We ran DFT-PBEsol on tetragonal Ni₅RuSn₂ (I4/mmm) and found that its density of states within about 0.2 eV of the Fermi level is 1.240 states/eV per atom, its spin polarisation near the Fermi level is -26.30 %, its shear modulus (Hill average) is 76.66 GPa, its Young's modulus (Hill average) is 203.3 GPa, its elastic constant C11 is 336.8 GPa and its elastic constant C12 is 101.8 GPa.

We ran DFT-r2SCAN on tetragonal CaGe₂IrRu (I-4m2) (using the CaCoRuGe₂ cell parameters) and found that its density of states within about 0.2 eV of the Fermi level is 0.497 states/eV per atom.

When tetragonal Ru₃Zr₅ (P4/mmm) is calculated with DFT (LDA), the density of states within about 0.2 eV of the Fermi level is 0.701 states/eV per atom.

We ran DFT-PBEsol on tetragonal AlSr₄Zn (P4/mmm) (using the Ca₄ZnAl cell parameters) (remark: doubtful) and found that its density of states within about 0.2 eV of the Fermi level is 0.546 states/eV per atom.

We ran rev-vdW-DF2 on tetragonal Br₄Pd (I4₁md) and found that its density of states within about 0.2 eV of the Fermi level is 1.155 states/eV per atom.

We ran DFT-HSE06 on tetragonal CuZn₂Zr₃ (P4/mmm) and found that its density of states within about 0.2 eV of the Fermi level is 0.687 states/eV per atom, its shear modulus (Hill average) is 34.73 GPa, its Young's modulus (Hill average) is 94.47 GPa, its elastic constant C11 is 136.4 GPa, its elastic constant C12 is 97.35 GPa and its elastic constant C13 is 102.5 GPa.

When orthorhombic Cu₂Nb (Immm) is calculated with SCAN, the density of states within about 0.2 eV of the Fermi level is 0.445 states/eV per atom and the mean Fermi velocity is 4.181 10⁵ m/s.

We ran DFT-PBEsol on tetragonal AuGe₂LaPd (I-4m2) and found that its density of states within about 0.2 eV of the Fermi level is 0.376 states/eV per atom, its shear modulus (Hill average) is 42.63 GPa, its Young's modulus (Hill average) is 113.5 GPa, its elastic constant C11 is 170.1 GPa, its elastic constant C12 is 58.08 GPa and its elastic constant C13 is 97.61 GPa.